Simulation summary

c-[C(C(C)(CH3))CHCHC(CH)CHCH]* + O* → c-[C(C(C)(CH3))CHCHC(C)CHCH]* + OH* on Ru(10-11) was studied in r2SCAN+rVV10//rev-vdW-DF2 (remark: the same calculation in rev-vdW-DF2 missed its lab check), where its activation barrier from reactants adsorbed at infinite separation equals 1.29 eV. layered hexagonal (held flat) AlN with Ca on 8.33% of the cation sites and Si on 8.33% of the cation sites (clamped to the wurtzite phase's (0001) plane at 0% biaxial strain, one quasi-random Al40Ca4Si4N48 cell) was studied in r²SCAN (remark: not checked against measurements), where its energy referenced to the wurtzite film equals 472.4 meV per formula unit. the O-site Cl dopant in low-density a-InGaZnO4 (4.75 g/cc) (O site with bonds of 1.88 Å to Ga, 2.10 and 2.22 Å to In and 2.48 Å to Zn before substitution) was studied in HSE06 (relaxed in HSE06) (remark: a learned potential made the glass; not checked against measurements; one site in one model; may include the glass's own relaxation; includes a lasting rearrangement of the glass), where its (+1/-1) level's depth below the conduction band minimum equals 0.05 eV. Within PBEsol + Boltzmann transport with a constant mean free path, K (Fm-3m) (r2SCAN-relaxed structure) (remark: not checked against measurements) is found to have a three-axis average of the transverse orbital MR at a field-mean free path product of 100 T nm of 0.00 %, a three-axis average of the transverse orbital MR at a field-mean free path product of 1000 T nm of 0.003 %, a longitudinal orbital magnetoresistance Δρ/ρ at Bℓ = 100 T nm, averaged over three axes of 0.00 % and a longitudinal orbital magnetoresistance Δρ/ρ at Bℓ = 1000 T nm, averaged over three axes of 0.002 %. One N2 molecule in amorphous Si4O5N2 (at one cell's bottleneck, in a ring of 6 Si, 3 N and 3 O atoms, centred 2.06 Å from the nearest atom of the undisturbed glass, closest contact N to N 2.38 Å) was studied in r2SCAN+rVV10 (remark: a learned potential made the glass), where its hopping distance for the barrier crossing equals 6.8 Å, its greatest start-to-end displacement of an atom of the glass matrix in the activated hop equals 0.2 Å, its Em of that single hop from its higher-energy site (coarser settings) equals 2.14 eV and its diffusion barrier of that individual hop from its more stable site, with coarser settings equals 2.76 eV. Within r²SCAN, wurtzite ZnO containing 33.3 at.% magnesium relative to total cations ((0001) thin film under 0% biaxial strain, one quasirandom Zn32Mg16O48 supercell) (remark: not checked against measurements) is found to have an open-circuit LA velocity along c, vL^D of 6.85 km/s. AlPd (P213) was studied in RPBE (remark: not checked against measurements), where its Fermi surface area (both spin channels included) equals 17.2 Å⁻², its ⟨vF⟩ equals 6.42 ×10⁵ m/s and its DOS at EF equals 0.276 states/(eV atom). Within rev-vdW-DF2, Ir(CH2CHCHCH2)* on Ir(111) is found to have a net atoms-in-molecules (AIM) charge of the adsorbate of 0.26 e, a ΔWF on adsorption, 1.03 nm² per adsorbate of -1.08 eV and a highest unscaled harmonic adsorbate frequency ω_max of 3114 cm-1. the gas-phase reaction Zr(NEtMe)4 + NH3 → Zr(NH2)(NEtMe)3 + HNEtMe was studied in PBE0-D3(BJ), where its transition-state imaginary wavenumber (magnitude) equals 1217 cm-1, its breaking N-H bond length in the transition state equals 1.282 Å, its breaking Zr-N bond length in the transition state equals 2.334 Å, its forming N-H bond length in the transition state equals 1.305 Å and its forming Zr-N bond length in the transition state equals 2.373 Å. Within harmonic transition-state theory on RPBE//rev-vdW-DF2, SiBrI2(ads) → SiI2(ads) + Br(ads) on Si-terminated tetragonal WSi2(112) (remark: the saddle has no imaginary mode on a rigid slab) is found to have a log10(k1/s⁻¹), forward step, T = 200 °C of 11.4, a log10(k1/s⁻¹), forward step, T = 300 °C of 11.6 and a log10(k1/s⁻¹), forward step, T = 400 °C of 11.7. the aqueous cleavage of the Si-Cl bond of Si(OH)3-Cl by acid hydrolysis with H3O⁺ (3 further explicit waters, etchant at 1 mol/L, associative path) was studied in ωB97M-V/SMD//B3LYP-D4 (remark: this method missed its lab check; probably too high, as the hydronium must stay beside the bond), where its electronic part (gas phase) of the Gibbs activation barrier at 25 °C equals -1.2 kJ mol⁻¹, its continuum solvation contribution to the Gibbs energy of activation at 25 °C equals -10.3 kJ mol⁻¹, its ΔZPE term of the free-energy barrier ΔG‡ at 25 °C equals 17.1 kJ mol⁻¹, its thermal enthalpy contribution to the Gibbs free energy of activation at 25 °C equals -5.7 kJ mol⁻¹ and its contribution of the entropy of activation to ΔG‡ at 25 °C (−TΔS‡) equals 64.6 kJ mol⁻¹. Within PBEsol (partly with r2SCAN force constants) + T-matrix and Boltzmann transport, an Au dopant on a Mg site in periclase (MgO) (charge -1, defect conc. 1E20 cm-3, w/o free-carrier scattering) (remark: the same calculation in r2SCAN missed its lab check on dopants that give free carriers; the defect's scattering is probably a little low; may not be converged in the phonon mesh) is found to have a LTC at 300 K with the defect modelled solely by changes in interatomic force constants of 40.2 W m-1 K-1.